Computed values

crystal, symmetry, system, functional, WF [eV]
Li3Ga2, R-3m, (01-15) surface, r²SCAN, 3.33
orthorhombic CuNTi2, "Cmcm, #63", (001) slab, r²SCAN, 3.90
orthorhombic AgLa3N, "Cmcm, #63", (130) slab, r²SCAN, 2.56
orthorhombic GeMnRh, "Pnma, #62", (100) slab, r²SCAN, 4.08
NaTl-type InNa, -, (331) slab, r²SCAN, 2.92
orthorhombic CuMgZn, "Imma, #74", (103) slab, r²SCAN, 4.08
Ti2Ta2C3, C2/m, (201) surface, r²SCAN, 3.31
orthorhombic Al6Co5, "Immm, #71", "(001) slab, no spin", GGA-PBEsol, 4.78
RaY2O2, I4/mmm, (102) surface, r2SCAN+rVV10, 2.69
tetragonal LuNi2Si2, "I4/mmm, #139", "(103) slab, no spin", r²SCAN, 4.31
orthorhombic CdLa2Pd3, "Pnma, #62", (001) slab, r²SCAN, 3.17
Tb2Ni2Zn, Immm, "(112) surface, no spin", r²SCAN, 3.37
orthorhombic BeP2Zr3, "Pnma, #62", (100) slab, r2SCAN+rVV10, 4.11
orthorhombic InSSc3, "Pnma, #62", (103) slab, r2SCAN+rVV10, 3.37
rhombohedral Hf4N5U, "R-3m, #166", (01-12) slab, r²SCAN, 4.17
orthorhombic Cu2Y2Zn, "Immm, #71", (011) slab, GGA-PBEsol, 3.02
cubic Al2LiPd, "Fm-3m, #225", (221) slab, r²SCAN, 3.82
orthorhombic AgPSe, "Pnma, #62", (100) slab, r²SCAN, 4.56
tetragonal BaNi2P2, "I4/mmm, #139", "(102) slab, no spin", r²SCAN, 3.76
orthorhombic NbW, "Cmmm, #65", (101) slab, r²SCAN, 3.91
Ca2OsSi2, C2/m, (20-1) surface, r²SCAN, 2.41
tetragonal Be2RuZn, "P4/mmm, #123", (110) slab, r²SCAN, 4.58
orthorhombic Cu2S4Ti, "Imma, #74", (011) slab, r²SCAN, 5.75
orthorhombic AsSc4Te3, "Cmmm, #65", (201) slab, r2SCAN+rVV10, 3.43